Calculated properties

gaseous Ti(CF3)4, name: tetrakis(trifluoromethyl)titanium
functional: G0W0@ωB97X-D3(BJ)//ωB97X-D3(BJ)
remark: not checked against measurements
ionization energy of occupied level 1, counted from the highest, degenerate levels grouped: 12.1 eV
ionization energy of occupied level 2, counted from the highest, degenerate levels grouped: 12.1 eV
ionization energy of occupied level 3, counted from the highest, degenerate levels grouped: 15.8 eV
ionization energy of occupied level 4, counted from the highest, degenerate levels grouped: 16.4 eV
ionization energy of occupied level 5, counted from the highest, degenerate levels grouped: 17.3 eV
ionization energy of occupied level 6, counted from the highest, degenerate levels grouped: 19.5 eV

gaseous MoO2Cl2(OMe2), name: dichloro(dimethyl ether)dioxomolybdenum
functional: G0W0@ωB97X-D3(BJ)//ωB97X-D3(BJ)
remark: not checked against measurements
ionization energy of occupied level 1, counted from the highest, degenerate levels grouped: 11.3 eV
ionization energy of occupied level 2, counted from the highest, degenerate levels grouped: 11.6 eV
ionization energy of occupied level 3, counted from the highest, degenerate levels grouped: 11.6 eV
ionization energy of occupied level 4, counted from the highest, degenerate levels grouped: 11.8 eV
ionization energy of occupied level 5, counted from the highest, degenerate levels grouped: 12.0 eV
ionization energy of occupied level 6, counted from the highest, degenerate levels grouped: 12.6 eV

gaseous ScEtCl2, name: dichloro(ethyl)scandium
functional: G0W0@ωB97X-D3(BJ)//ωB97X-D3(BJ)
remark: not checked against measurements
ionization energy of occupied level 1, counted from the highest, degenerate levels grouped: 9.5 eV
ionization energy of occupied level 2, counted from the highest, degenerate levels grouped: 11.5 eV
ionization energy of occupied level 3, counted from the highest, degenerate levels grouped: 11.7 eV
ionization energy of occupied level 4, counted from the highest, degenerate levels grouped: 12.1 eV
ionization energy of occupied level 5, counted from the highest, degenerate levels grouped: 12.7 eV
ionization energy of occupied level 6, counted from the highest, degenerate levels grouped: 13.4 eV

gaseous SiH(NiPr2), name: (diisopropylamido)hydridosilicon
functional: G0W0@ωB97X-D3(BJ)//ωB97X-D3(BJ)
ionization energy of occupied level 1, counted from the highest, degenerate levels grouped: 8.4 eV
ionization energy of occupied level 2, counted from the highest, degenerate levels grouped: 9.2 eV
ionization energy of occupied level 3, counted from the highest, degenerate levels grouped: 11.2 eV
ionization energy of occupied level 4, counted from the highest, degenerate levels grouped: 12.0 eV
ionization energy of occupied level 5, counted from the highest, degenerate levels grouped: 12.3 eV
ionization energy of occupied level 6, counted from the highest, degenerate levels grouped: 12.9 eV

gaseous SeMeCl, name: chloro(methyl)selenium
functional: G0W0@ωB97X-D3(BJ)//ωB97X-D3(BJ)
ionization energy of occupied level 1, counted from the highest, degenerate levels grouped: 8.9 eV
ionization energy of occupied level 2, counted from the highest, degenerate levels grouped: 11.2 eV
ionization energy of occupied level 3, counted from the highest, degenerate levels grouped: 12.4 eV
ionization energy of occupied level 4, counted from the highest, degenerate levels grouped: 12.8 eV
ionization energy of occupied level 5, counted from the highest, degenerate levels grouped: 13.8 eV
ionization energy of occupied level 6, counted from the highest, degenerate levels grouped: 15.5 eV

gaseous EtPO3H2, name: ethylphosphonic acid
functional: G0W0@ωB97X-D3(BJ)//ωB97X-D3(BJ)
ionization energy of occupied level 1, counted from the highest, degenerate levels grouped: 11.1 eV
ionization energy of occupied level 2, counted from the highest, degenerate levels grouped: 11.2 eV
ionization energy of occupied level 3, counted from the highest, degenerate levels grouped: 12.6 eV
ionization energy of occupied level 4, counted from the highest, degenerate levels grouped: 12.8 eV
ionization energy of occupied level 5, counted from the highest, degenerate levels grouped: 13.3 eV
ionization energy of occupied level 6, counted from the highest, degenerate levels grouped: 13.4 eV

gaseous Te(tBu), name: (tert-butyl)tellurium
functional: G0W0@ωB97X-D3(BJ)//ωB97X-D3(BJ)
remark: not checked against measurements
ionization energy of occupied level 1, counted from the highest, degenerate levels grouped: 7.7 eV
ionization energy of occupied level 2, counted from the highest, degenerate levels grouped: 8.1 eV
ionization energy of occupied level 3, counted from the highest, degenerate levels grouped: 9.1 eV
ionization energy of occupied level 4, counted from the highest, degenerate levels grouped: 9.9 eV
ionization energy of occupied level 5, counted from the highest, degenerate levels grouped: 10.1 eV
ionization energy of occupied level 6, counted from the highest, degenerate levels grouped: 12.2 eV

gaseous Re(OH)3, name: trihydroxorhenium
functional: G0W0@ωB97X-D3(BJ)//ωB97X-D3(BJ)
remark: not checked against measurements
ionization energy of occupied level 1, counted from the highest, degenerate levels grouped: 7.2 eV
ionization energy of occupied level 2, counted from the highest, degenerate levels grouped: 8.3 eV
ionization energy of occupied level 3, counted from the highest, degenerate levels grouped: 8.4 eV
ionization energy of occupied level 4, counted from the highest, degenerate levels grouped: 12.2 eV
ionization energy of occupied level 5, counted from the highest, degenerate levels grouped: 12.6 eV
ionization energy of occupied level 6, counted from the highest, degenerate levels grouped: 13.6 eV

gaseous AsMe, name: methylarsenic
functional: G0W0@ωB97X-D3(BJ)//ωB97X-D3(BJ)
remark: not checked against measurements
ionization energy of occupied level 1, counted from the highest, degenerate levels grouped: 8.8 eV
ionization energy of occupied level 2, counted from the highest, degenerate levels grouped: 10.6 eV
ionization energy of occupied level 3, counted from the highest, degenerate levels grouped: 11.2 eV
ionization energy of occupied level 4, counted from the highest, degenerate levels grouped: 14.7 eV
ionization energy of occupied level 5, counted from the highest, degenerate levels grouped: 16.8 eV
ionization energy of occupied level 6, counted from the highest, degenerate levels grouped: 18.4 eV

gaseous RhF(CO)3, name: tricarbonylfluororhodium
functional: G0W0@ωB97X-D3(BJ)//ωB97X-D3(BJ)
remark: not checked against measurements
ionization energy of occupied level 1, counted from the highest, degenerate levels grouped: 9.1 eV
ionization energy of occupied level 2, counted from the highest, degenerate levels grouped: 9.7 eV
ionization energy of occupied level 3, counted from the highest, degenerate levels grouped: 10.4 eV
ionization energy of occupied level 4, counted from the highest, degenerate levels grouped: 10.6 eV
ionization energy of occupied level 5, counted from the highest, degenerate levels grouped: 12.6 eV
ionization energy of occupied level 6, counted from the highest, degenerate levels grouped: 12.8 eV

gaseous InMe2(OAc), name: (acetato)dimethylindium
functional: G0W0@ωB97X-D3(BJ)//ωB97X-D3(BJ)
ionization energy of occupied level 1, counted from the highest, degenerate levels grouped: 9.8 eV

gaseous GeCl3(OAc), name: (acetato)trichlorogermane
functional: G0W0@ωB97X-D3(BJ)//ωB97X-D3(BJ)
ionization energy of occupied level 1, counted from the highest, degenerate levels grouped: 11.2 eV
ionization energy of occupied level 2, counted from the highest, degenerate levels grouped: 12.2 eV
ionization energy of occupied level 3, counted from the highest, degenerate levels grouped: 12.3 eV
ionization energy of occupied level 4, counted from the highest, degenerate levels grouped: 12.4 eV
ionization energy of occupied level 5, counted from the highest, degenerate levels grouped: 12.7 eV
ionization energy of occupied level 6, counted from the highest, degenerate levels grouped: 12.8 eV